Computed values

Compound, Symmetry, Case, Theory, Remark, Result
rutile SnO2, P42/mnm, "vacancy of O, in its lowest form at each charge", hybrid DFT (HSE06), not checked against measurements, "Ω_rel at q = 0 1.0 Å3; rate of change of formation energy with (001) in-plane biaxial tensile strain at charge 0 -29 meV/%; slope of defect formation energy vs. axial tensile strain, uniaxial stress in the [100] direction, q = 0 -6 meV/%"
zinc-blende InP, F-43m, "O on P's site next to O on P's site, in its lowest form at each charge", DD-r²SCAN, -, "defect relaxation volume in charge state +2 at E_F = E_VBM -21.1 Å3; Ω_rel for q = +2 with E_F at the conduction-band minimum 7.0 Å3; minimum dE_f/dε over defect orientations for biaxial tensile strain in the (001) plane, q = +2, E_F at the VBM 71 meV/%; max. slope of formation energy vs. (001) biaxial tensile strain across orientational variants of the defect, q = +2, E_F = VBM 92 meV/%; dE_f/dε for uniaxial stress ∥ [110] (ε > 0 in tension, q = +2, E_F = E_VBM, min. over orientations) -18 meV/%; max ∂E_form/∂ε for [110] uniaxial stress, tension positive, maximum taken over orientations, charge state q = +2, ε_F = VBM 88 meV/%"
α-quartz SiO2, P3221, "interstitial Ge, in the lowest form on its migration path", DD-r²SCAN, not checked against measurements, defect relaxation volume in charge state +2 at E_F = E_VBM 14.9 Å3; Ω_rel for q = +2 with E_F at the conduction-band minimum 56.3 Å3
B2 RuAl, Pm3̄m, Ge_{Ru}, RPBE, not checked against measurements, "defect relaxation volume 3.8 Å3; biaxial strain coefficient of the formation energy, (001) plane, tensile strain positive -49 meV/%; ∂E_form/∂ε for [100] uniaxial loading with free lateral relaxation, tensile strain positive -17 meV/%"
CaF2-type CoSi₂, -, Ru_{Co}, DFT (r2SCAN), not checked against measurements, "defect relaxation volume 7.2 Å3; biaxial strain coefficient of the formation energy, (001) plane, tensile strain positive -70 meV/%; ∂E_form/∂ε for [100] uniaxial loading with free lateral relaxation, tensile strain positive -22 meV/%"
rock-salt ZrN, -, Sb_{Zr}, DFT (r2SCAN), not checked against measurements, "defect relaxation volume 5.4 Å3; biaxial strain coefficient of the formation energy, (001) plane, tensile strain positive -140 meV/%; ∂E_form/∂ε for [100] uniaxial loading with free lateral relaxation, tensile strain positive -58 meV/%"
Ge-I, -, "Oᵢ-V_{Ge}, lowest-energy configuration for each charge state", hybrid DFT (HSE06), -, "Ω_rel at q = 0 -14.5 Å3; (dE_f/dε_∥)_min over orientations, (001) biaxial strain, tension positive, q = 0 -3 meV/%; upper bound over defect orientations of the formation energy change per unit tensile biaxial strain in the (001) plane, defect charge 0 260 meV/%; strain derivative of the defect formation energy for uniaxial stress along [110] (tensile strain positive), charge state 0, minimum over defect orientations -1 meV/%; strain sensitivity of the defect formation energy under [110] uniaxial tensile stress, signed maximum over orientations (q = 0) 133 meV/%"
sinoite (Si₂N₂O), -, "V_{N}, lowest-energy configuration for each charge state", hybrid DFT (HSE06), the same atoms are lower as another defect; not checked against measurements, Ω_rel at q = 0 -3.8 Å3
4H-SiC, P6₃mc, "V_{Si}-N_{C}, lowest-energy configuration for each charge state", hybrid DFT (HSE06), not checked against measurements, "defect relaxation volume in charge state -1 at E_F = E_VBM 0.2 Å3; Ω_rel for q = -1 with E_F at the conduction-band minimum -0.2 Å3; strain derivative of the defect formation energy, dE_f/dε, for biaxial tension in the (001) plane, q = -1, E_F at the VBM -7 meV/%; dE_f/dε for uniaxial stress ∥ [100] (ε > 0 in tension, q = -1, E_F = E_VBM, min. over orientations) -27 meV/%; max ∂E_form/∂ε for [100] uniaxial stress, tension positive, maximum taken over orientations, charge state q = -1, ε_F = VBM 45 meV/%"
theta-TaN, P6̄m2, "V_{Ta}-Zn_{Ta}, most stable configuration on the diffusion path", DFT (r2SCAN), not checked against measurements, defect relaxation volume -4.3 Å3; local magnetic moment on the solute atom 0.1 μ_B; defect-induced change in total magnetic moment 0.8 μ_B
wurtzite AlN, -, "V_{Al}-Zr_{Al}, lowest-energy configuration for each charge state", DFT (r2SCAN), not checked against measurements, "defect relaxation volume in charge state -1 at E_F = E_VBM 10.1 Å3; Ω_rel for q = -1 with E_F at the conduction-band minimum 3.3 Å3; strain derivative of the defect formation energy, dE_f/dε, for biaxial tension in the (001) plane, q = -1, E_F at the VBM -476 meV/%; dE_f/dε for uniaxial stress ∥ [100] (ε > 0 in tension, q = -1, E_F = E_VBM, min. over orientations) -179 meV/%; max ∂E_form/∂ε for [100] uniaxial stress, tension positive, maximum taken over orientations, charge state q = -1, ε_F = VBM -165 meV/%"
wurtzite GaN, P63mc, "interstitial Co, in its lowest form at each charge", DD-r²SCAN, not checked against measurements, "defect relaxation volume in charge state +2 at E_F = E_VBM 11.2 Å3; Ω_rel for q = +2 with E_F at the conduction-band minimum 23.2 Å3; strain derivative of the defect formation energy, dE_f/dε, for biaxial tension in the (001) plane, q = +2, E_F at the VBM -310 meV/%; first derivative of the defect formation energy with respect to tensile strain, [100] uniaxial stress, q = +2, Fermi level pinned at the top of the valence band -104 meV/%"
C16 CuAl₂, -, vanadium substituting for copper, RPBE, not checked against measurements, "defect relaxation volume 5.4 Å3; local magnetic moment on the solute atom 0.8 μ_B; defect-induced change in total magnetic moment 1.0 μ_B; biaxial strain coefficient of the formation energy, (001) plane, tensile strain positive -65 meV/%; ∂E_form/∂ε for [100] uniaxial loading with free lateral relaxation, tensile strain positive -21 meV/%"
β-Si₃N₄, -, "Hᵢ-Ge_{Si}, lowest-energy configuration for each charge state", hybrid DFT (HSE06), not checked against measurements, "defect relaxation volume in charge state -1 at E_F = E_VBM 5.9 Å3; Ω_rel for q = -1 with E_F at the conduction-band minimum 3.6 Å3; strain derivative of the defect formation energy, dE_f/dε, for biaxial tension in the (001) plane, q = -1, E_F at the VBM -237 meV/%; dE_f/dε for uniaxial stress ∥ [100] (ε > 0 in tension, q = -1, E_F = E_VBM, min. over orientations) -155 meV/%; max ∂E_form/∂ε for [100] uniaxial stress, tension positive, maximum taken over orientations, charge state q = -1, ε_F = VBM 8 meV/%"
diamond cubic Si, Fd3̄m, "Fᵢ-Te_{Si}, lowest-energy configuration for each charge state", DD-r²SCAN, -, Ω_rel at q = 0 20.1 Å3
zinc-blende ZnS, -, "Pᵢ, most stable configuration on the diffusion path", hybrid DFT (HSE06), a rival form or path lies close; not checked against measurements, defect relaxation volume in charge state -1 at E_F = E_VBM 22.8 Å3; Ω_rel for q = -1 with E_F at the conduction-band minimum 12.7 Å3
wurtzite ZnO, P6₃mc, "V_{Zn}-Al_{Zn}, lowest-energy configuration for each charge state", HSEsol, not checked against measurements, "defect relaxation volume in charge state +1 at E_F = E_VBM 1.0 Å3; Ω_rel for q = +1 with E_F at the conduction-band minimum 3.4 Å3; strain derivative of the defect formation energy, dE_f/dε, for biaxial tension in the (001) plane, q = +1, E_F at the VBM 5 meV/%; dE_f/dε for uniaxial stress ∥ [100] (ε > 0 in tension, q = +1, E_F = E_VBM, min. over orientations) -7 meV/%; max ∂E_form/∂ε for [100] uniaxial stress, tension positive, maximum taken over orientations, charge state q = +1, ε_F = VBM 6 meV/%"
tetragonal TiAl₃, I4/mmm, "interstitial boron (Bᵢ) diffusion, highest-energy transition state of (001) in-plane migration, B with 4 Al and 2 Ti neighbors", DFT (r2SCAN), "rough, from a coarse k-mesh", defect relaxation volume 9.7 Å3
diamond (C), -, "Re_{C}, lowest-energy configuration for each charge state", DD-r²SCAN, -, "Ω_rel at q = 0 14.5 Å3; (dE_f/dε_∥)_min over orientations, (001) biaxial strain, tension positive, q = 0 -785 meV/%; upper bound over defect orientations of the formation energy change per unit tensile biaxial strain in the (001) plane, defect charge 0 -704 meV/%; strain derivative of the defect formation energy for uniaxial stress along [110] (tensile strain positive), charge state 0, minimum over defect orientations -388 meV/%; strain sensitivity of the defect formation energy under [110] uniaxial tensile stress, signed maximum over orientations (q = 0) -349 meV/%"
monoclinic HfO2, P21/c, "F on O's site next to a vacancy of O, in its lowest form at each charge", DD-r²SCAN, not checked against measurements, Ω_rel at q = 0 -0.3 Å3
tetragonal W₅Si₃, I4/mcm, "oxygen displaced off-center from the tungsten lattice site, W 4b site", DFT (r2SCAN), -, defect relaxation volume (192-site supercell) -2.7 Å3; separation between the defect atom and its nearest W neighbour 2.02 Å; off-centre displacement of the O defect atom from its site 1.32 Å; Bader charge of the O defect atom -1.19 e
hexagonal La2O3, P-3m1, "Al on La's site, in its lowest form at each charge", DFT (r2SCAN), not checked against measurements, defect relaxation volume in charge state +1 at E_F = E_VBM -4.3 Å3; Ω_rel for q = +1 with E_F at the conduction-band minimum -4.0 Å3
rock-salt TiN, Fm-3m, Co on Ti's site, RPBE, not checked against measurements, "defect relaxation volume -0.7 Å3; local magnetic moment on the solute atom 1.9 μ_B; defect-induced change in total magnetic moment 2.4 μ_B; biaxial strain coefficient of the formation energy, (001) plane, tensile strain positive 17 meV/%; ∂E_form/∂ε for [100] uniaxial loading with free lateral relaxation, tensile strain positive 7 meV/%"
cubic Rh, Fm3̄m, "vacancy-trapped iodine, I in 12-fold Rh coordination", DFT (r2SCAN), "rough, from a coarse k-mesh", defect relaxation volume 7.8 Å3